First-principles data

With r2SCAN, we obtain for the (211) RaTaO₃ surface (Pm3̄m) an electron work function of 2.55 eV.

With r2SCAN, we obtain for MgZr₄C₂N₃ (Immm) a modulus of rigidity (G) of 171 GPa and a Young modulus of 410 GPa.

Calculations on BiMgTaO6 (P-421m) with r2SCAN yield a net spin moment of 0.00 μB per atom.

With r2SCAN+rVV10, we obtain for Na₂Ba(O₂)(SO₄) (Cmc2₁) a heat of formation of -1.98 eV atom⁻¹.

Calculations on Ga₂Al₄CrV₄SiO₂₄ (P1) with r2SCAN yield a crystal density of 3.58 g/cm^3, a formation energy with respect to competing phases of 30 meV per atom and a cohesion energy of 5.81 eV atom⁻¹.

Calculations on Mg₂W₃O₈ (P6₃mc) with r2SCAN yield a heat of formation of -2.44 eV atom⁻¹.

Calculations on the (112) Ba₂AgSi₃ surface (Fddd) with r2SCAN yield a γ_surf of 0.74 J/m².

With RPBE, we obtain for the (010) Li₂Ca₉Sn₃O₄ surface (Cmmm) a nitrogen adsorption energy calculated with the RPBE functional of 0.20 eV.

With r2SCANh, we obtain for SrCa₂PSI (P3m1) a calculated Eg^dir of 2.42 eV, a crystal density of 3.37 g/cm^3 and a formation energy with respect to competing phases of 69 meV per atom.

With r2SCAN, we obtain for CsSc₁₀Te₁₂ (P2/m) a crystal density of 5.03 g/cm^3, a formation energy with respect to competing phases of 12 meV per atom, a cohesion energy of 4.36 eV atom⁻¹ and a total density of states (TDOS) at EF of 0.58 per eV per atom.

Calculations on CsAg2Se2 (I4/mmm) with r2SCAN yield a net spin moment of 0.00 μB per atom.

With r2SCAN, we obtain for U₂AlC (P6₃/mmc) a modulus of rigidity (G) of 58 GPa and a Young modulus of 144 GPa.

Calculations on Cd2Zn2Ti9N8 (P-3m1) with r2SCAN yield a crystal density of 6.21 g/cm^3, a formation energy with respect to competing phases of 12 meV per atom, a cohesion energy of 5.59 eV atom⁻¹ and a total density of states (TDOS) at EF of 0.45 per eV per atom.

Calculations on the (105) tetragonal MoB surface with r2SCAN yield a γ_surf of 3.09 J/m².

With r2SCAN, we obtain for the (010) BaSrBiTaO₆ surface (Pc) a γ_surf of 0.70 J/m².

With r2SCAN, against HSE06's band edges, we obtain for a H interstitial (Hᵢ) in CdInSbTe (R3m) a H⁺ interstitial formation energy at the valence band edge of 0.97 eV.

Calculations on Li6AlTa24Se49 (Cm) with r2SCAN+D4 yield a heat of formation of -1.01 eV atom⁻¹.

With r2SCAN, we obtain for the (001) surface of ZrPt5Si (P4/mmm) an electron work function of 5.23 eV.

Calculations on Ag₂CdGeS₄ (Pna2₁) with r2SCAN+rVV10 yield a net spin moment of 0.00 μB per atom.

Calculations on TiSi₂N₄ (R3̄) with the study of doping limits (r2SCAN, against HSE06's band edges) yield a p-type Fermi-level pinning energy above the valence-band maximum of 0.08 eV and an n-type doping limit below the CBM of -0.29 eV.

With r2SCAN+rVV10, we obtain for CaLu₂ZrTe₆ (C2/m) a volume per atom of 32.4 Å³ per atom.

Calculations on the (100) LiCaBiMoO₆ surface (Pna2₁) with r2SCAN yield a γ_surf of 0.43 J/m².

Calculations on the (001) Ni₇PtGa₁₆S₃₂ surface (C2/m) with r2SCAN+rVV10 yield a γ_surf of 0.13 J/m².

Calculations on ilmenite MgSnO₃ with HSE06 yield a calculated Eg^dir of 4.73 eV.